First-principles data

r²SCAN run on AsCuO4Pb [P-1] finished: frequency of the highest phonon mode = 867 1/cm, ω_LO,max at Γ = 867 1/cm, mean vibrational frequency = 335 1/cm, Debye temperature from the first moment of the phonon density of states = 642 K, largest phonon band gap = 168 1/cm, ZPVE = 62.3 meV/atom
r²SCAN run on ZnSeO4 [Cmcm], at 600 K finished: median mean free path of heat-carrying phonons = 5.5 nm, median phonon group velocity (heat-carrying modes) = 2.5 km s⁻¹, median lifetime of heat-carrying phonons = 1.9 ps
r²SCAN run on WO3 (tungstic oxide) [Pbcn] (remark: has imaginary modes) finished: static ε_r = 89.7; vs experimental value: WO3 (P21/c): static permittivity = 300
r²SCAN run on LaB2O4F [Pbca] finished: RMS atomic displacement (O, a axis, 298 K) = 0.149 Å, b-axis RMS displacement of O at 298 K = 0.088 Å, O c-axis RMS displacement at 298 K = 0.086 Å, RMS atomic displacement (F, a axis, 298 K) = 0.093 Å, b-axis RMS displacement of F at 298 K = 0.121 Å, F c-axis RMS displacement at 298 K = 0.130 Å
r2SCAN+U run on MgMo2O5 [Cmcm], at 600 K finished: lattice heat conductivity = 3.4 W/(m·K), isotopically pure κ_ph = 3.4 W/(m·K), lattice thermal conductivity at a grain size of 100 nm = 2.8 W/(m·K), lattice thermal diffusivity α_L = 1.1 mm²/s, isochoric heat capacity per unit volume = 3.04 MJ/(m³ K), mode-heat-capacity-weighted average anharmonic linewidth as a percentage of frequency = 7.0
r²SCAN run on Zr4Al11Ge [Pmmm] finished: phonon energy at which the cumulative resistivity at 77 K reaches 50% of its total = 19 meV
r2SCAN+U run on Mg2Co3O8 [P63mc] finished: frequency of the highest phonon mode = 758 1/cm, mean vibrational frequency = 446 1/cm, Debye temperature from the first moment of the phonon density of states = 856 K, largest phonon band gap = 0 1/cm, ZPVE = 83.0 meV/atom, specific heat at constant volume at 298 K = 0.624 kJ/(kg K)
r2SCAN+rVV10 run on beta-GaSe [P63/mmc], at 600 K finished: lattice heat conductivity = 8.2 W/(m·K), isotopically pure κ_ph = 8.4 W/(m·K), lattice thermal conductivity at a grain size of 100 nm = 4.8 W/(m·K), lattice thermal diffusivity α_L = 5.0 mm²/s, isochoric heat capacity per unit volume = 1.66 MJ/(m³ K), mode-heat-capacity-weighted average anharmonic linewidth as a percentage of frequency = 1.7